DFT results

vdW-DF2 run on phenol adsorbed on bare Ru(0001), molecular adsorption, coverage 0.99 nm⁻² finished: shortest bond from adsorbate C to surface Ru = 2.37 Å